DFT results

We ran rev-vdW-DF2 on the reaction CH3CH2CH2C* → CH3CH2CHC* + H* on Co(0001) (remark: not checked against measurements) and found that its energy change of the surface reaction, each species adsorbed on its own is -0.01 eV.
When the exchange reaction TiI4(g) + SiCl4(g) → TiClI3(g) + SiCl3I(g) is calculated with ωB97X-D3(BJ), the ΔS‡ (298 K, 1 bar, singlet path, vs. separated reactants) is -165.8 J/(mol K) and the change in zero-point energy on going from the free reactants to the singlet transition state is 1.1 kJ mol⁻¹.
When a surface Ru atom (bonded to 6 Al and 4 Ru, and to As of the adsorbate; 0.1 Å above the adsorbate-free surface's top heavy atom) beside intact adsorbed AsH3 on clean RuAl(110) surface (coverage 1.00 × 10¹⁴ cm⁻²) is calculated with PBEsol ΔSCF on r2SCAN+rVV10 geometries (remark: its lab check passed, but had no case like this; its calibration, in a metal, may not carry over; at best metastable, as a reacted form is lower), the Ru 3d5/2 BE (vs. EF, one-point calibration to experiment) is 278.87 eV.
When the gas-phase dissociative ionization e⁻ + As(NMe2) → As⁺ + NMe2 + 2 e⁻ is calculated with B2GP-PLYP-D3(BJ)//ωB97X-D3(BJ) (remark: not checked against measurements; a ground state's spin is unsure; an atom's spin-orbit lowering may be too small), the 0 K thermochemical threshold energy is 11.90 eV.